Simulation summary

hexagonal La2O3 with a bare (0001) surface, O atom (bonded to C, and to La of the surface; one of 3 alike) of intact adsorbed Mo(CO)6, adsorbate coverage of 0.83 per nm² | r2SCAN ΔSCF on r2SCAN+rVV10 geometries (remark: its lab check passed, but had no case like this; a bond of the surface opens; a little less sure, as it converged slowly) | O 1s BE (vs. E_vac of the adsorbate-free surface, one-point calibration to experiment) 537.60 eV
bare α-Al2O3(1-102) slab, etch step *AlF2 + HF(g) → *AlF2-F + H (on 1 O), where F is shared with Al (HF splitting its H-F bond; once the site has reacted with 2 HF), computational cell spanning 1.22 nm² in the surface plane | r2SCAN+rVV10 (remark: not checked against measurements; a barrierless path may exist; a higher saddle may lie on the way; the saddle covers only a later part of the step; the saddle covers only part of the step) | back-reaction barrier 0.19 eV
bare NiAl(110) surface, ordered monolayer of the carboxylic acid C13H26O2 (R-COOH → RCOO* + ½ H2, R = dodecyl), molecules packed at 4.33 per nm², 1 to a cell | optB88-vdW on rev-vdW-DF2 geometries (remark: not checked against measurements; noisy by about 0.05 eV) | work function of the surface without the monolayer 4.92 eV
diamond-cubic Ge in Fd-3m, In on Ge's site next to a vacancy of Ge, at the measured lattice, charge -2, spin 1/2, about C2h symmetry, nucleus: Ge with 4 Ge at 2.45 to 2.49 Å, 4.61 Å from the atom with the most spin, mean of 2 alike | DFT-HSE06 (remark: probably depends on the cell's size; sensitive to the k-mesh) | net unpaired spin inside the atomic Voronoi polyhedron -0.003 electrons | s-orbital spin population in the atom's PAW sphere -0.001 electrons | net p-electron spin within the atom's projector augmented-wave sphere -0.001 electrons